DFT results

With HSE06, we obtain for Zn2Mo3O8 in P63mc a formation energy of -1.84 eV per atom.

With r2SCAN+rVV10, we obtain for monoclinic GeP a formation energy of -0.02 eV per atom. Experimentally, it has a formation enthalpy of -21 kJ/mol (298.15 K).